Formula & System & Theory & Remark & Result \\
\hline
rearranged form of amorphous InGaZnO4 with OH & recoil ejection of Ga(OH) from the surface, Ga(OH) recoiling as a unit along the outward normal, bound to the surface by 3 Ga–O bonds, its Ga initially 2.48 Å below the uppermost atom, 1.16 nm² supercell at 0 K & PBEsol on r²SCAN geometries & not checked against measurements; a learned potential made the glass & frozen-atom removal energy (to take neutral Ga(OH) far away with every atom frozen) 8.54 eV \\
diffusion of the W self-interstitial along the coincidence interface of tetragonal WSi2(110) with N-terminated TiN(111) & commensurate 4:9 interface supercell, rotated 0.2°, TiN strained 1.2%/0.4% & GGA-PBEsol & the same calculation in r2SCAN missed its lab check; an idealized interface & migration barrier (along [-111]) 2.60 eV; migration barrier (in the plane, perpendicular to [-111]) 2.60 eV \\
Ga-Zn-O in the amorphous phase (Ga:Zn at. ratio 5:1) & Ga atom (neighbours O at 1.79, 1.84 and 1.90 Å; nearest metal Ga at 2.66 Å; 2.11 Å from the defect) with the most spin in its sphere at an O vacancy (charge +1; the missing O was bonded to 3 Ga; nearest metals Ga at 1.9 Å, Ga at 2.1 Å, Ga at 2.4 Å, Ga at 2.4 Å and Ga at 3.2 Å) & HSE06 on r²SCAN geometries & a learned potential made the glass; this form is never the stable one in HSE06 & net s spin on the atom (in its PAW sphere) 0.059 electrons; net p spin on the atom (in its PAW sphere) 0.095 electrons; net d spin on the atom (in its PAW sphere) 0.019 electrons \\
amorphous SiO2 with 4.1 OH per nm² & etch step (*O)2SiF2 + H2O(g) → (*O)SiF2(OH) + *OH (H2O breaking the Si-O back bond; once the site has reacted with 1 HF), at a site where one Si atom starts bonded to F at 1.57, F at 1.58, O at 1.59, O at 1.61 Å, 1.45 nm² cell & RPBE//r²SCAN+rVV10 & not checked against measurements; one patch of a glass that a learned potential made; one site of one small amorphous model; the surface is metastable, as it has a lower form & adsorption energy before reaction (negative if bound) -0.33 eV; reaction energy (from the separated reactants to the product) 0.31 eV; reaction energy (from the separated reactants to the product, at the best site found) -0.13 eV \\
Ru(acac)3/Al(CH3)3 thermal ALD process for Ru on Ru(0001) & doses: 10 Pa for 2 s then 100 Pa for 10 s, with 5 s purges, acac: acetylacetonate & a mean-field microkinetic model on optB88-vdW//rev-vdW-DF2 (worse than guessing on published processes) & this model missed its lab check; the model has no sink for the precursor's carbon, so any that stays limits growth; no growth of Ru, with solid C favoured; that may be false, as this functional puts deposition too far uphill; not yet steady & net Ru growth per cycle (100 °C) 0.00 atoms/nm² \\
NiSi2 & A step (close-packed, with a square microfacet) on the (111) surface, fluorite structure, unreconstructed, terrace ending in a whole Si-Ni-Si layer, one layer high, from the vicinal (335) surface with terraces 12.1 Å wide, lowest-energy edge termination in PBEsol at midway chemical potentials, whose least coordinated atom is Si with 5 neighbours, stoichiometric, for the Si atom with 9 neighbours within 2.80 Å & GGA-PBEsol & - & outward displacement from the bulk site (normal to the vicinal surface) 0.06 Å; mean change in its bond lengths from the bulk -0.6 % \\
gas-phase reaction MoO2(NMe2)2 → MoO2H(NMe2) + MeN=CH2 & - & CCSD(T)//PBE0-D3(BJ) & not checked against measurements & activation enthalpy at 298 K (one step) 192.5 kJ/mol \\
wurtzite aluminum nitride & Ti interstitial defect & r²SCAN with HSE06 band edges & a lower state may be missing; less sure for a partly filled d or f shell; an unsure finite-size correction; the host's gap may be too narrow & transition level above valence band (+4/+3) 1.04 eV; transition level below conduction band (+4/+3) 4.56 eV; transition level above valence band (+3/+2) 2.33 eV; transition level below conduction band (+3/+2) 3.27 eV \\
Ga-Zn-O in the amorphous phase (Ga:Zn at. ratio 1:1) & O atom (bonded to 4 Zn; 2.90 Å from the defect) at an O vacancy (charge 0; the missing O was bonded to 1 Ga and 3 Zn; nearest metals Ga at 1.6 Å, Zn at 1.8 Å, Zn at 2.5 Å, Zn at 2.7 Å and Ga at 3.6 Å) & HSE06 on r²SCAN geometries & such values missed their lab check; a learned potential made the glass & quadrupole coupling C_Q of ¹⁷O -3.13 MHz \\
orthorhombic antipolar HfO2 (space group No. 61, Pbca) containing calcium on 3.12% of its cation sites and charge-balancing oxygen vacancies on 1.56% of its O sites & in-plane lattice fixed to the polar phase's (111) plane at -3% biaxial strain, most stable orientation of this phase, one Hf31CaO63 special quasirandom structure & GGA-PBEsol & not checked against measurements & energy relative to the polar Pca21 film -25.1 meV per formula unit \\
gas-phase oxidative-addition pathway from CuCl + HI to CuHClI & - & ωB97X-D3(BJ) & - & activation entropy at 298 K and 1 bar (from separated reactants, triplet path) -96.2 J/(mol K); zero-point contribution to the activation enthalpy (from separated reactants, triplet path) -0.9 kJ/mol \\
SiICH3 adsorbed on Si-terminated PtSi(011) (axes b < a < c) & - & r²SCAN+rVV10//rev-vdW-DF2 & the same calculation in rev-vdW-DF2 missed its lab check & formation energy (against CH4(g), SiH4(g), HI(g) and H2(g)) -1.56 eV \\
H/Si(001)-(2×1), H-covered everywhere but the reaction site & reaction Ge2H5* → GeH* + GeH4(g) (elimination from an adsorbed fragment; the group's GeH3 leaves with one of its own H atoms) at the two atoms of one dimer (Si-Ge2H5 and Si-H), lateral cell area of 2.36 nm² & r²SCAN+rVV10 & the saddle covers only part of the step & Ge-H distance at the transition state (a bond that the reaction forms) 1.80 Å; Ge-Ge distance at the transition state (a bond that the reaction breaks) 2.56 Å; Ge-H distance at the transition state (a bond that the reaction breaks) 1.74 Å; lower bound on the transition state's imaginary frequency 243 cm-1 \\
gaseous TaCl2⁻ & triplet, anion of: tantalum dichloride & PBE0-D3(BJ)//ωB97X-D3(BJ) & the singlet is spin-contaminated, so the true gap is probably about twice this; a ground state's spin is unsure & electronic energy of the singlet relative to the triplet 0.20 eV \\
hydrolysis of the Si–Sn bond in the SiGeSn cluster model SiF3-SnH3 by H2O in aqueous solution & neat H₂O, associative path, 3 added explicit H₂O & r²SCAN-D4/SMD//B3LYP-D4 & this method missed its lab check & Gibbs energy of the fourth transition state relative to the separated reactants (H transfer, 25 °C) 12.7 kJ/mol; Gibbs energy of the product complex relative to the separated reactants (25 °C) -76.4 kJ/mol \\
monoclinic hafnium oxide & complex of N replacing O and C replacing O, charge +2, spin 1/2, on the O site with 3 Hf at a mean 2.08 Å and the O site with 3 Hf at a mean 2.08 Å, about C1 symmetry, nucleus: O with 4 Hf at 2.11 to 2.32 Å, 3.52 Å from the atom with the most spin & HSE06 hybrid DFT & - & principal ¹⁷O hyperfine value (smallest in size) -4.52 MHz; principal ¹⁷O hyperfine value (middle in size) -4.55 MHz; principal ¹⁷O hyperfine value (largest in size) -9.55 MHz; core-polarization part of the isotropic ¹⁷O hyperfine coupling 1.12 MHz \\